Calculated properties

formula & method & remark & (-/0) defect level above the top of the valence band [eV] & (-/0) defect level below the bottom of the conduction band [eV] & (0/-1) charge transition level relative to the vacuum level [eV] & (2-/-) defect level above the top of the valence band [eV] & (2-/-) defect level below the bottom of the conduction band [eV] & (-1/-2) charge transition level relative to the vacuum level [eV] \\
\hline
S-substitutional Pb in freestanding ML 2H-WS$_{2}$ & r2SCAN+rVV10 + spin-orbit coupling & such values missed their lab check & 1.24 & 0.47 & -4.48 & 2.32 & -0.61 & -3.40 \\